At the collision theory for hard spheres 5 Å across level, the gas-phase ligand-exchange reaction RhCl3 + Ga(CH3)3 → Rh(CH3)Cl2 + Ga(CH3)2Cl (remark: not checked against measurements; no saddle was found, and the real rate may be far lower; one step's saddle wasn't found in DFT; needs a change of spin, so may be far slower; the pair may be trapped as a complex) shows a log₁₀ k_∞ at 100 °C (upper limit, triplet PES, k_∞ in cm³ molec⁻¹ s⁻¹) of -9.6, a log₁₀ k_∞ at 200 °C (upper limit, triplet PES, k_∞ in cm³ molec⁻¹ s⁻¹) of -9.5, a log₁₀ k_∞ at 300 °C (upper limit, triplet PES, k_∞ in cm³ molec⁻¹ s⁻¹) of -9.5 and a log₁₀ k_∞ at 400 °C (upper limit, triplet PES, k_∞ in cm³ molec⁻¹ s⁻¹) of -9.5.

At the LDA on r2SCAN+rVV10 geometries level, a shorted capacitor of wurtzite Al0.67Sc0.33N (0001) between Ti-ended TiN(111) electrodes (8 cation planes thick, ordered alloy with zigzag chains of the rarer cation, rock-salt TiN strained to fit the film, abrupt single-domain model, with 1 N removed and 1 O added for each outermost cation at its top interface, polarized away from the top interface) (remark: the same calculation in HSE06 missed its lab check; the electrode is strained by up to 5.6%) shows an n-type SBH (polarization away from the interface) of 0.80 eV, an E_C − E_F at the interface that the polarisation points towards of 1.43 eV, a Schottky barrier for holes Φ_Bp (P away from the contact) of 2.07 eV and a depth of the valence-band maximum below the electrode Fermi level (P toward the interface) of 1.43 eV.

At the HSE06-D3(BJ)//r2SCAN+rVV10 level, the reaction O-H* + (O)2Zr(NMe2)2* → (O)3Zr(NMe2)* + HNMe2 (later ligand exchange; following O-H* + Zr(NMe2)4 → O-Zr(NMe2)3* + HNMe2 and then O-H* + O-Zr(NMe2)3* → (O)2Zr(NMe2)2* + HNMe2; the grafted Zr is bonded to two O and one OH of the surface) on hydroxylated α-Al2O3(0001) slab carrying 15.3 bridging OH groups per square nanometre (1.37 nm² surface cell) (remark: not checked against measurements) shows an E(separated products) − E(initial state) of 0.06 eV, an energy of reaction to the adsorbed products, without desorption of -0.91 eV and a desorption energy E_des of the gaseous product of 0.97 eV.

According to DFT-LDA, substoichiometric antipolar Pbca Hf0.75Zr0.25O2 missing 6.25% of its oxygen atoms, with the vacancies uncompensated (unstressed, disorder represented by a single Hf24Zr8O60 quasirandom cell) (remark: not checked against measurements) has a shortest pseudocubic lattice parameter of 4.958 Å, an intermediate pseudocubic lattice parameter of 4.972 Å and a longest pseudocubic lattice parameter of 5.181 Å.

At the harmonic transition-state theory on rev-vdW-DF2 level, the reaction Ti(N(CH3)2)4* → Ti(CH3NCH2)(N(CH3)2)3* + H* on Si/Ti-terminated C54-TiSi2(131) (axes a < b < c) (remark: this method missed its lab check on barriers) shows a log10(k_f/s⁻¹) at 200 °C of 5.1, a log10(k_f/s⁻¹) at 300 °C of 6.5, a log10(k_f/s⁻¹) at 400 °C of 7.5, a 300 °C reverse rate constant per site at unit coverages, log10(k/s⁻¹) of 2.1 and a log10 of the reactive sticking probability at 300 °C of 0.0.

At the r2SCAN+rVV10 level, CoSi2(111) with an Si-Co-Si surface trilayer, originally bare, with an adsorbed O density of 24.6 atoms nm⁻² (surface unit cell of 1.10 nm²) (remark: a rebuilt layer, which a real surface needn't reach; the slab may be too thin) shows a work function Φ of 5.31 eV and a ΔWF vs. unmodified surface of -0.02 eV.

According to RPBE//rev-vdW-DF2, SiH2I2* ⟶ SiHI2* + H* on a 5.1 nm⁻² F-precovered, Si-terminated PtSi(011) surface (b < a < c) (1.58 nm² surface supercell) (remark: any barrier to entering the layer is left out) has a transition-state energy referenced to the vapour-phase reactant of 1.27 eV.

At the ωB97M-V/SMD//B3LYP-D4 level, water-induced Si–O bond rupture facilitated by aqueous NH3 in the organosilicate low-k model compound Si(CH3)2(OH)-OSiH3 (3 additional explicit H₂O, etchant at 1 mol L⁻¹, associative reaction path) (remark: this method missed its lab check; the change with temperature is unreliable) shows a Δ‡G at 80 °C (greatest increase from the reactants or any preceding local minimum) of 95.8 kJ/mol and a log10(k_Eyring/s⁻¹) per bond at 80 °C with 1 mol/L etchant of -1.3.

According to r2SCAN+rVV10, a Si atom (in ClH2Si; bonded to 2 H and Cl, and to As of the surface) of reacted SiH2Cl2 (split into ClH2Si (on As) and Cl (on Ga)) on pristine In0.5Ga0.5As (110) facet (surface coverage 0.69 nm⁻²) (remark: the alloy is an ordered stand-in; other products may be lower) has a silicon–hydrogen bond length of 1.48 Å, a silicon–chlorine bond length of 2.10 Å, a d(Si–As_surf) of 2.32 Å and a vertical position with respect to the top non-H surface atom prior to adsorption of 1.2 Å.

At the r²SCAN level, a Ga atom (bonded to 4 O; to 5 O without the defect; 3.09 Å from the defect) at interstitial H (charge -1; as a hydroxyl; nearest metals In at 2.5 Å, In at 2.6 Å, In at 2.7 Å, In at 2.7 Å and In at 3.0 Å) in amorphous phase of In-Ga-Zn-O with 10:1:1 cation stoichiometry (remark: not checked against measurements; a learned potential made the glass; it may ionize in a larger cell; metals trap two of the electrons, and in HSE06 such forms are almost never as stable as charge +1; includes a lasting rearrangement of the glass; without the cell's charged background, about 0.2 eV higher per unit of positive charge; with the core hole its sign may differ) shows a Ga 1s BE shift (initial state only) vs. mean Ga BE of the defect-free film of 0.04 eV and an initial-state Ga 1s core-level shift (CLS) from the same atom's binding energy in the pristine structure of 0.01 eV.

At the rev-vdW-DF2 on r2SCAN+rVV10 geometries level, the reaction Si-Si + HBr → Si-Br + H-Si of one molecule with one Si-Si bond in amorphous SiO_x (x = 1.75) in a supercell of composition Si40O70 (cleaving one typical 2.32 Å bond, attacked Si center with 3 O and 1 Si ligands, leaving Si with 2 O and 2 Si, angles to the bond at the leaving atom 106°, 106° and 117°) (remark: the same calculation in r2SCAN+rVV10 missed its lab check on reaction energies; the glass is a bond-switching model; other bonds change too) shows a reaction energy relative to the gas-phase molecule and the pristine glass (negative = exothermic) of 2.22 eV.

According to r2SCAN ΔSCF, the In–vacancy complex (In_Ga–Va_Ga) in wurtzite gallium nitride [P6_3mc] (charge -3, atom: In with 4 N at 2.03 to 2.16 Å, part of the defect) (remark: such values missed their lab check, which had only other elements) has an In 3d XPS chemical shift vs. In on the Ga site (q = 0) of -1.38 eV, an initial-state In 3d binding-energy shift with respect to the In_Ga defect with charge 0 of -1.37 eV and a final-state contribution to the In 3d core-level shift relative to In on the Ga site in charge state 0 of -0.01 eV.

According to HSE06 on r2SCAN geometries, an O atom (bonded to 3 In and 1 Zn; 2.49 Å from the defect) at interstitial H (charge -1; as a hydroxyl; nearest metals In at 2.5 Å, In at 2.7 Å, In at 2.8 Å, In at 2.8 Å and In at 3.1 Å) in amorphous In-Zn mixed oxide with a molar In-to-Zn ratio of 1:1 (remark: such values missed their lab check; a learned potential made the glass; it may ionize in a larger cell; metals trap two of the electrons, and in HSE06 such forms are almost never as stable as charge +1) has a ¹⁷O C_Q of -1.96 MHz.

According to HSE06//r2SCAN+rVV10, an isolated Au adatom on single-layer hexagonal BN (remark: the same calculation in r2SCAN+rVV10 missed its lab check on barriers) has a ΔE_hop, easy direction of 0.016 eV.

According to ωB97X-D3(BJ), the transition state of the gas-phase ligand exchange AlH(CH3)2 + SiH(CH3)3 → AlH2(CH3) + Si(CH3)4 (singlet path) has a bond-breaking Al···C distance of 2.04 Å, an Al-C Mayer bond order (breaking bond) of 0.71, a bond-breaking Si···H distance of 1.70 Å, a Si-H Mayer bond order (breaking bond) of 0.43, a length of the developing aluminum–hydrogen bond of 1.65 Å and a Mayer bond order of the forming Al-H bond of 0.45.

According to DD-PBE0 on r2SCAN geometries, interstitially incorporated Ir in amorphous ZrO2 (net charge 0, mean of the cells) (remark: not checked against measurements; a learned potential made the glass; a lower path may be missing) has an E_m for migration 10 Å away from the lowest-energy site of 2.63 eV.

At the ωB97M-V//ωB97X-D3(BJ) level, the gas-phase dissociation IrCp(CO)(thf) → Ir(CO)(thf) + Cp (thf: tetrahydrofuran) (remark: not checked against measurements) shows a BDE at 0 K of 2.88 eV.

According to r²SCAN, ZrO2 in the polar orthorhombic phase (space group Pca2_1, No. 29) with uncompensated V_O on 3.12% of O sites ((111) film at -2% biaxial strain, Zr32O62 cell, lowest unconstrained path found for polarization reversal in 32 formula units) (remark: not checked against measurements; the path passes a structure below both polar states; a path that begins at a vacancy wasn't tried) has a switching barrier E_b of 22.6 meV per formula unit.

At the harmonic transition-state theory on optB88-vdW//rev-vdW-DF2 level, the reaction Al(hfac)(CH3)2* → Al(hfac)(CH3)* + CH3* on Rh(111) (hfac: hexafluoroacetylacetonate) (remark: the same calculation in rev-vdW-DF2 missed its lab check on barriers) shows a 300 °C reverse rate constant per site at unit coverages, log10(k/s⁻¹) of 8.4.

According to r2SCAN molecular dynamics, one impact of a neutral 50 eV Ar atom on (2×1) O overlayer of 0.5 ML coverage on Mo(110), O in threefold hollows (along the surface normal, aiming point 0.1 Å from the uppermost Mo atom, trajectory missing O 1.1 Å above the top by 1.77 Å and O 1.1 Å above the top by 1.78 Å, 0 K slab, depth d > 0 below the host's highest atom, d < 0 above it) (remark: one trajectory, not a mean) has a nearest-neighbor distance of the projectile at t = 0.8 fs of 3.55 Å, a nearest-neighbor distance of the projectile at t = 5 fs of 3.00 Å, a nearest-neighbor distance of the projectile at t = 9.2 fs of 2.51 Å, a nearest-neighbor distance of the projectile at t = 13.5 fs of 2.12 Å, a nearest-neighbor distance of the projectile at t = 18 fs of 1.62 Å and a nearest-neighbor distance of the projectile at t = 21.3 fs of 1.37 Å.

According to r2SCAN+rVV10, a single magnesium atom on the (100) face of tungsten (remark: this method missed its lab check on metal adatoms; the program warned about an electronic state; the slab's magnetism may be an artefact) has an adatom adsorption energy, E_ads = E(slab+atom) − E(slab) − E(atom) of -2.662 eV.

At the DD-PBE0 on HSE06 geometries level, the La–Li complex (La_Hf–Li_i) in baddeleyite-type hafnium oxide (charge +2, spin 1, about C1 symmetry, nucleus: Hf with 7 O at 2.01 to 2.38 Å and 1 Li at 2.78 Å, 3.96 Å from the atom with the most spin) shows a Voronoi atomic spin population ρ of -0.013 electrons.

According to optB88-vdW//rev-vdW-DF2, the Al(CH3)–H bond-breaking step AlH(CH3)* → Al(CH3)* + H* on Al-terminated D023-ZrAl3(110) (remark: the same calculation in rev-vdW-DF2 missed its lab check) has an intrinsic activation energy of the surface step, from the adsorbed reactant of 0.26 eV.

At the r²SCAN level, Ru at the Σ3 (111)[1-10] symmetric tilt grain boundary in fcc Ir (one solute atom per 0.77 nm²) (remark: only its sign was checked against measurements) shows a Rice-Wang change in work of separation per solute atom, solute left in its as-cleaved position (negative if embrittling) of 0.32 eV and a ΔW_sep per unit area, no solute redistribution after cleavage of 0.07 J/m^2.

At the HSE level, substitutional P_Si near the interface of HfO2 with an Si(001) substrate (3.1 Å deep in Si, interface 1, top HfO2/Si(001) interface) (remark: one site in one model; one charge is only metastable; this method missed its lab check) shows an ε(+1/0) − E_VBM, Si of 1.14 eV and an ε(0/-1) − E_VBM, Si of 1.51 eV.

At the r2SCAN ΔSCF on r2SCAN+rVV10 geometries level, a B atom (in BClHO; bonded to O and Cl, and to O of the surface) of the adsorbed product of the step O-BCl2* + H2O → O-BCl(OH)* + HCl (earlier: BCl3 binds at O-H and loses Cl as HCl) on amorphous InGaZnO4 with a surface OH density of 6.9 nm⁻² (surface coverage 0.86 nm⁻²) (remark: its lab check passed, but had no case like this; one small patch, and a learned potential made the glass; the surface is metastable, as it has a lower form; the product may have lower forms) shows a B 1s core ionization energy (relative to the vacuum level of the surface with no adsorbate, calibrated using one experimental peak) of 196.81 eV.

At the LAK on r2SCAN geometries level, an O atom (bonded to 3 In and 1 Ga; to 2 In and 1 Ga without the defect; 2.89 Å from the defect) at interstitial H (charge -1; as a hydroxyl; nearest metals In at 2.5 Å, In at 2.5 Å, Ga at 2.5 Å, Ga at 2.6 Å and In at 2.6 Å) in amorphous In-Ga mixed oxide with a molar In-to-Ga ratio of 1:2 (remark: such values missed their lab check; a learned potential made the glass; metals trap two of the electrons, and in HSE06 such forms are almost never as stable as charge +1) shows a ¹⁷O C_Q of 2.66 MHz.

At the rev-vdW-DF2 level, the band of the Si-O stretch of OH bonded to Si (3 modes per cell) at the reacting site before the step O-H* + SiMe3(NMe2) → O-SiMe3* + HNMe2 on 4H-SiC(0001) surface with each topmost Si atom terminated by one OH group (1.0 nm² supercell) (remark: not checked against measurements; an idealized termination) shows an IR band intensity per simulation cell (electric field along the surface normal) of 89 km/mol.

At the r2SCAN+rVV10 on rescaled r2SCAN geometries level, oxygen trapped by the zirconium vacancy in orthorhombic zirconium disilicide [Cmcm] (vacancy creation plus O insertion beside 2 Si, H2O dissociating to supply O and give off H2, removed Zr at the pure element's chemical potential) (remark: not checked against measurements) shows a solution energy without ZPE correction of 4.01 eV and an impurity solution energy after r2SCAN zero-point correction of 3.79 eV.

According to r²SCAN, Ti-site Rh in antiferrodistortive strontium titanate (defect charge of -1) (remark: such values missed their lab check, which had only other elements) has an initial-state Sr 3d core-level binding-energy shift relative to the perfect crystal, averaged over 8 atoms 3.4 Å from the defect center of 0.11 eV and an initial-state Ti 2p core-level binding-energy shift relative to the perfect crystal, averaged over 3 atoms 3.9 Å from the defect center of -0.13 eV.

At the ωB97M-V/SMD//B3LYP-D4 with no outer waters level, the aqueous species WO3(C6H5O3)(OH)²⁻ (distorted octahedral, singlet, ligand bound by 1 carbonyl O and 1 phenolic O; ligand, in any protonation state: maltolate) shows a Wiberg bond order from W to the ligand's phenolic O of 0.34, a Wiberg index for W bonding to the carbonyl O of the ligand of 0.22, a min. Wiberg BO for W–O(oxo) of 1.34, a max WBI(W–O_oxo) of 1.43 and a W–OH Wiberg bond index of 0.50.

At the HISS level, C on O's site next to a vacancy of O in β-Ga2O3 [C2/m] (on the O site with 3 Ga neighbours at a mean 1.91 Å and the O site with 4 Ga neighbours at a mean 2.01 Å, net spin 1 μB at charge +1 and 0 μB at charge 0, in a metastable form at charge +1) (remark: one charge is never the lowest (negative U)) shows a generalised configuration coordinate offset ΔQ between the +1 and 0 charge states of 3.24 amu^½ Å and a maximum ionic displacement between the +1 and 0 charge states of 0.21 Å.